[r2SCAN] Ti2IrAu [P4/mmm]: density of states at the Fermi level = 0.85 per eV per atom
[r²SCAN+rVV10] CsYbS2 [P6_3/mmc]: density of states at the Fermi level = 0.42 per eV per atom
[r²SCAN+rVV10] BaPtBi2 [Cmmm]: density of states at the Fermi level = 0.14 per eV per atom
[r2SCAN] Y3Rh9Si2Sb3 [P-62m]: density of states at the Fermi level = 0.43 per eV per atom